Computed values

Formula, System, Functional, Remark, Result
SiCH2CHCH2 adsorbed on Co/Si-terminated CoSi2(110), -, r2SCAN+rVV10//rev-vdW-DF2, the same calculation in rev-vdW-DF2 missed its lab check, "formation energy (against CH4(g), SiH4(g) and H2(g)) 1.85 eV"
fluorine interstitial (F_i) in a-InGaZnO4 quenched at a rate of 3 K/ps, "at a site where it rests at charge -1 as a fluoride ion, with F bonded to Zn at 2.06 Å, Zn at 2.08 Å, Fermi level at the conduction band minimum, against ½F2", HISS, a learned potential made the glass; not checked against measurements; one site in one model, formation energy (charge -1) -3.44 eV
Al(CH3CH(CH2)CH3) adsorbed on Al-terminated RuAl(100), -, r2SCAN+rVV10//rev-vdW-DF2, the same calculation in rev-vdW-DF2 missed its lab check, "formation energy (against Al(s), CH4(g) and H2(g)) 3.35 eV"
CHNC(CH3)NC adsorbed on Ir(111), -, RPBE//rev-vdW-DF2, the same calculation in rev-vdW-DF2 missed its lab check, "formation energy (against CH4(g), NH3(g) and H2(g)) 6.19 eV"